## ordered Sn₀.₅Ge₀.₅Te (space group R3m)
HSE06, on the structure from r2SCAN+rVV10, of the electrons alone, at long wavelengths results
birefringence in HSE06: 0.394
refractive index in HSE06: 5.844

## Nb₂MoO₈ (space group Cm)
HSE06, on the structure from r2SCAN+rVV10, of the electrons alone, at long wavelengths results
birefringence in HSE06: 0.173
refractive index in HSE06: 2.347

## Ca₃MgGeN₄ (space group Pnna)
HSE06, on the structure from r2SCAN, of the electrons alone, at long wavelengths results
birefringence in HSE06: 0.042
refractive index in HSE06: 2.220

## Ge₄SiS₆ (space group Cc)
HSE06, on the structure from r2SCAN+rVV10, of the electrons alone, at long wavelengths results
birefringence in HSE06: 0.176
refractive index in HSE06: 2.657

## GdAlNb₂O₆ (space group Ima2)
HSE06, on the structure from r2SCAN, of the electrons alone, at long wavelengths results
birefringence in HSE06: 0.953
refractive index in HSE06: 2.637

## LiBO₂ (space group Cmc2₁)
HSE06, on the structure from r2SCAN, of the electrons alone, at long wavelengths results
birefringence in HSE06: 0.146
refractive index in HSE06: 1.550

## InSbS (space group C2/m)
HSE06, on the structure from r2SCAN+rVV10, of the electrons alone, at long wavelengths results
birefringence in HSE06: 0.515
refractive index in HSE06: 2.826

## ZnInF₃ (space group P6₃/mmc)
HSE06, on the structure from r2SCAN, of the electrons alone, at long wavelengths results
birefringence in HSE06: 0.022
refractive index in HSE06: 1.850

## RbErMgBr₆ (space group P312)
HSE06, on the structure from r2SCAN+rVV10, of the electrons alone, at long wavelengths results
birefringence in HSE06: 0.079
refractive index in HSE06: 1.676

## RbErBeCl6 (space group P3)
HSE06, on the structure from r2SCAN+rVV10, of the electrons alone, at long wavelengths results
birefringence in HSE06: 0.070
refractive index in HSE06: 1.584